Calculated properties

| crystal | symmetry | functional | result |
|---|---|---|---|
| lithium nickel zinc boride Li3Ni7Zn2B6 | #21 | r²SCAN | volume 9.8 Å³/atom |
| lutetium gold telluride LuAuTe2 | #12 | r2SCAN+rVV10 | formation energy -0.84 eV/atom |